Simulation summary

Q: What does WC give for Sb substituting for Ru in Ru2Al3 in I4/mmm (1 in 10) (remark: doubtful: it includes the strain energy of another functional's geometry)?
A: The substitution energy is 3.11 eV.

Q: What does PET-OMAD-S+D3(BJ) (machine-learned potential) give for the Au<sub>Hg</sub> defect (site 1 of 2) in tetragonal ordered HgGe<sub>0.5</sub>Si<sub>0.5</sub>As<sub>2</sub> in I-4, no. 82 (substitution level 1/8)?
A: The substitution energy is 0.21 eV.

Q: What does r2SCAN+D3(BJ) give for the Se<sub>S</sub> defect in rhombohedral CS<sub>2</sub>V<sub>2</sub> in R-3m, no. 166 (substitution level 1/14)?
A: The substitution energy is 0.41 eV.

Q: What does DFT (PBEsol) give for the Br<sub>S</sub> defect (site 2 of 4) in monoclinic S<sub>6</sub>Sn<sub>3</sub>Te<sub>2</sub>Zr in Cm, no. 8 (substitution level 1/12)?
A: The substitution energy is -0.52 eV.

Task: estimate the DFT (PBEsol) result for N substituting for C in Ti4Sn2CP in P-3m1 (1 in 4).
Answer: substitution energy -1.73 eV

Task: estimate the hybrid DFT (HSE06) result for In substituting for Pd (site 1 of 4) in Pd9CuSn2 in P4/mmm (1 in 18) (remark: doubtful: it includes the strain energy of another functional's geometry).
Answer: substitution energy -2.32 eV

Q: What does MACE-MPA-0 (machine-learned potential) give for P substituting for Te (4-fold site) in PdTe4 in Pmna (1 in 32) (remark: doubtful: it includes the strain energy of another functional's geometry)?
A: The substitution energy is 0.49 eV.

Q: What does DFT (PBEsol) give for the Cl<sub>O</sub> defect (3-fold site) in monoclinic BiNa<sub>2</sub>O<sub>4</sub>Sb in C2, no. 5 (substitution level 1/16)?
A: The substitution energy is 1.72 eV.

Task: estimate the SevenNet-l3i5+D3(BJ) (machine-learned potential) result for the Ir<sub>Ta</sub> defect in M'-GdO<sub>4</sub>Ta (substitution level 1/4).
Answer: substitution energy 9.06 eV

Q: What does hybrid DFT (HSE06) give for the Na<sub>Ca</sub> defect in cubic intermetallic Ca<sub>2</sub>PtAu in Fm-3m, no. 225 (substitution level 1/16) (remark: doubtful: it includes the strain energy of another functional's geometry)?
A: The substitution energy is 0.96 eV.

Task: estimate the SOGGA result for the B<sub>C</sub> defect (site 1 of 2) in trigonal CN<sub>2</sub>Nb<sub>2</sub>Ta in P3m1, no. 156 (substitution level 1/8) (remark: doubtful: it includes the strain energy of another functional's geometry).
Answer: substitution energy 0.73 eV

Q: What does r2SCAN+D3(BJ) give for the As<sub>Te</sub> defect (site 1 of 2) in monoclinic SSeTeZn<sub>3</sub> in Pm, no. 6 (substitution level 1/4) (remark: doubtful)?
A: The substitution energy is 1.13 eV.

Q: What does DFT (r2SCAN) give for the Pb<sub>Ag</sub> defect (next to 5 Ag and 5 Sc) in tetragonal intermetallic Sc<sub>2</sub>AuAg<sub>3</sub> in P4mm, no. 99 (substitution level 1/12)?
A: The substitution energy is 0.24 eV.

Q: What does PET-OMat-S (machine-learned potential) give for the In<sub>Zn</sub> defect in tetragonal intermetallic Sc<sub>4</sub>Co<sub>3</sub>Zn in P4/mmm, no. 123 (substitution level 1/4)?
A: The substitution energy is -0.02 eV.

Q: What does SCAN give for the Mg<sub>Na</sub> defect (12-fold site) in triclinic Ge<sub>3</sub>Na<sub>2</sub>P<sub>3</sub> in P-1, no. 2 (substitution level 1/8) (remark: doubtful: it includes the strain energy of another functional's geometry)?
A: The substitution energy is 1.41 eV.

Q: What does rev-vdW-DF2 give for the C<sub>N</sub> defect (site 2 of 2) in trigonal TaCrN (tantalum chromium nitride) in P31m, no. 157 (substitution level 1/9) (remark: doubtful: it includes the strain energy of another functional's geometry)?
A: The substitution energy is 1.11 eV.

Q: What does DFT (r2SCAN) give for Se substituting for Br (3-fold site) in Cs3Li2Br5 in Cm (1 in 15)?
A: The substitution energy is 2.73 eV.

Task: estimate the PBEsol+D3(BJ) result for Pb substituting for Cu in AgCuInGaSe4 in I-4 (1 in 4) (remark: doubtful: it includes the strain energy of another functional's geometry).
Answer: substitution energy 0.91 eV

Task: estimate the r2SCAN+SOC result for In substituting for Ge (site 4 of 6) in SnGe11 in C2 (1 in 22) (remark: doubtful: it includes the strain energy of another functional's geometry).
Answer: substitution energy 0.54 eV

Task: estimate the MACE-MPA-0 (machine-learned potential) result for Sb substituting for Mn in Heusler Co2MnGa in Fm-3m (1 in 8).
Answer: substitution energy 1.05 eV

Task: estimate the MACE-MPA-0 (machine-learned potential) result for the Pt<sub>Rh</sub> defect (next to 12 Ir) in triclinic intermetallic Ir<sub>7</sub>Rh<sub>3</sub> in P-1, no. 2 (substitution level 1/9).
Answer: substitution energy 0.32 eV

Task: estimate the DFT (LDA) result for the Zr<sub>Ca</sub> defect in rhombohedral intermetallic Ca<sub>2</sub>Pd<sub>3</sub>Zn in R-3m, no. 166 (substitution level 1/8) (remark: doubtful: it includes the strain energy of another functional's geometry).
Answer: substitution energy 1.01 eV

Q: What does DFT (r2SCAN) give for the As<sub>Sb</sub> defect in tetragonal Ni<sub>9</sub>Zn<sub>2</sub>Sb (nickel zinc antimonide) in P4/mmm, no. 123 (substitution level 1/4)?
A: The substitution energy is -0.16 eV.

Task: estimate the r2SCAN+rVV10 result for the Nb<sub>Ta</sub> defect (site 2 of 3) in tetragonal intermetallic Ta<sub>5</sub>Rh in P4/mmm, no. 123 (substitution level 1/20).
Answer: substitution energy 0.08 eV

Q: What does MACE-MPA-0 (machine-learned potential) give for the Sc<sub>Ti</sub> defect in hexagonal intermetallic Ti<sub>3</sub>Ir<sub>2</sub>Sn<sub>3</sub> in P-62m, no. 189 (substitution level 1/9)?
A: The substitution energy is -0.61 eV.

Task: estimate the DFT (PBEsol) result for the Hf<sub>Sc</sub> defect in hexagonal intermetallic Mg<sub>3</sub>Sc<sub>3</sub>Rh<sub>2</sub> in P-62m, no. 189 (substitution level 1/9).
Answer: substitution energy 0.23 eV

Q: What does MACE-MPA-0 (machine-learned potential) give for the As<sub>P</sub> defect in tetragonal LaPd<sub>5</sub>P (lanthanum palladium phosphide) in P4/mmm, no. 123 (substitution level 1/4)?
A: The substitution energy is 0.30 eV.

Q: What does DFT (LDA) give for Ir substituting for Ti in TiO2-II in Pbcn (1 in 8) (remark: doubtful: it includes the strain energy of another functional's geometry)?
A: The substitution energy is 7.84 eV.

Q: What does hybrid DFT (HSE06) give for the N<sub>S</sub> defect in tetragonal Pd<sub>3</sub>AgS<sub>4</sub> (palladium silver sulfide) in P4<sub>2</sub>/m, no. 84 (substitution level 1/16) (remark: doubtful: it includes the strain energy of another functional's geometry)?
A: The substitution energy is 3.71 eV.

Task: estimate the SCAN+rVV10 result for Sn substituting for Sb (site 3 of 6) in InGa2Sb3 in P3m1 (1 in 18) (remark: doubtful: it includes the strain energy of another functional's geometry).
Answer: substitution energy 0.45 eV

Q: What does DFT (LDA) give for the Sn<sub>Sb</sub> defect in orthorhombic Zr<sub>5</sub>Ga<sub>2</sub>Sb (zirconium gallium antimonide) in Fmmm, no. 69 (substitution level 1/4) (remark: doubtful: it includes the strain energy of another functional's geometry)?
A: The substitution energy is 0.70 eV.

Task: estimate the vdW-DF3-opt2 result for the Ba<sub>La</sub> defect (site 1 of 3) in rhombohedral La<sub>5</sub>Y<sub>3</sub>S<sub>8</sub> (lanthanum yttrium sulfide) in R-3m, no. 166 (substitution level 1/10).
Answer: substitution energy 0.82 eV